DFT results

## α-cristobalite SiO2(101) terminated by 4.9 non-geminal single silanol groups per nm², reaction O-H* + MoOCl4 → O-MoOCl3* + HCl (first ligand exchange), A = 1.63 nm² per surface cell
r²SCAN+rVV10 results
d(H–Cl) at the TS (bond formed): 1.54 Å
d(Mo–O) at the TS (bond formed): 2.03 Å
TS bond length of the O–H bond that is cleaved: 1.21 Å
TS bond length of the Mo–Cl bond that is cleaved: 3.35 Å
lower bound on the imaginary frequency of the transition state: 375 cm-1